Compound  Space group  System  Method  Result
PtRuNi2Si2  P4mm  -  r²SCAN  density of electronic states g(E) within roughly 0.2 eV on either side of the Fermi level 0.655 states/eV per atom
rhombohedral ordered Mg0.5Zn0.5Te  #160  (0001)-plane biaxial strain: -0.75%  HSE06  calculated bandgap energy 2.3 eV
tetragonal ordered NaLiS0.5Se0.5  #99  -  AK13  calculated bandgap energy 5.8 eV
orthorhombic BaZnTe2O7  #40  -3% biaxial strain parallel to (001), zero out-of-plane strain  r²SCAN  energy relative to the unstrained structure 19.07 meV atom⁻¹; average in-plane stress (tensile positive) -7.655 GPa
tetragonal intermetallic Zn2CdAl2  #139  fixed Zn2InAl2 cell  vdW-DF-cx  density of electronic states g(E) within roughly 0.2 eV on either side of the Fermi level 0.410 states/eV per atom
monoclinic intermetallic ScPdAu4  #12  -  LDA  mean atomic volume 16 Å³/atom
Au2BrI  P-421m  +1% uniaxial strain along [110], other dimensions held  evGW0@r2SCAN  calculated bandgap energy 2.7 eV
rhombohedral Nb3VC2N2  #166  -  PET-OMat-S (machine-learned potential)  G_VRH 145.1 GPa; VRH Young's modulus 372.2 GPa; elastic modulus C11 470.7 GPa; elastic modulus C12 185.4 GPa; elastic modulus C13 207.6 GPa; elastic modulus C33 427.1 GPa